Simulation summary

Q: What does r2SCAN meta-GGA give for UGeS (No. 129)?
A: The magnetic moment is 0.00 μB per atom.

Task: estimate the r2SCAN meta-GGA result for Hf6OsGa2 (No. 189).
Answer: magnetic moment 0.00 μB per atom

Q: What does r2SCAN meta-GGA give for CoMn2NbO6 (No. 146)?
A: The magnetic moment is 0.60 μB per atom.

Task: estimate the r2SCAN meta-GGA result for SrEuMgWO6 (No. 216).
Answer: magnetic moment 0.70 μB per atom

Task: estimate the r²SCAN+rVV10 result for LaOSe (No. 64).
Answer: magnetic moment 0.00 μB per atom

Q: What does r2SCAN meta-GGA give for Sm3Tl5 (Cmmm) (remark: 4f moments left out)?
A: The magnetic moment is 0.00 μB per atom.

Task: estimate the r2SCAN meta-GGA result for Pd2Sn4Bi3 (No. 166).
Answer: magnetic moment 0.00 μB per atom

Task: estimate the r²SCAN+U result for Sr6Fe2O9 (Cmmm).
Answer: magnetic moment 0.00 μB per atom